Computed values

| formula | symmetry | case | theory | electronic density of states near the Fermi level (within about 0.2 eV) [states/eV per atom] |
|---|---|---|---|---|
| HfTiMoCu | P4mm | (110) surface, 6.9 Å film | DFT (PBEsol) | 1.073 |